DFT results

crystal; symmetry; functional; result
Pa2PuO6; P-3m1, No. 164; r²SCAN; "sizes of spin moments (with spin-orbit coupling, Pa) 0.32 μB; sizes of spin moments (with spin-orbit coupling, Pu) 4.25 μB; net spin moment (with spin-orbit coupling) 5.67 μB per formula unit"
orthorhombic dicalcium stannide; -; r²SCAN; "elastic constant (C44) 20.4 GPa; elastic constant (C55) 19.3 GPa; elastic constant (C66) 29.1 GPa"
ordered Ba2Sn0.5Ge0.5; C2/c, No. 15; r²SCAN; "nearest neighbours (Ba–Ge) 3.42 Å; nearest neighbours (Ba–Sn) 3.62 Å"
Sr2LaAg6; P6/mmm; r²SCAN; volume 26.0 Å³/atom